Calculated properties

The band of the Si-O stretch of O bonded to two Al and Si (one mode per cell) at the reacting site before the step O-H* + O-SiMe2(NMe2)* → (O)2SiMe2* + HNMe2 (earlier: SiMe2(NMe2)2 binds at O-H and loses NMe2 as HNMe2) on hydroxylated alpha-Al₂O₃ (0001) carrying 15.3 × 10¹⁴ bridging OH/cm² (1.4 nm² per periodic cell) was studied in r2SCAN+rVV10 (remark: such values missed their lab check in r2SCAN+rVV10), where its harmonic wavenumber equals 920 cm-1 and its harmonic wavenumber with D in place of H equals 906 cm-1.

Within ωB97M-V/C-PCM//B3LYP-D4, S(O)₂(OH)(OOH) + SiH₃(GeH₃) → H₂SO₄ + SiH₃(OGeH₃) (in water) (1 molar in pure water, molecules treated as undissociated, explicit solvent omitted) (remark: checked against only a few measurements) is found to have a Gibbs energy of reaction at 25 °C of -445.6 kJ/mol.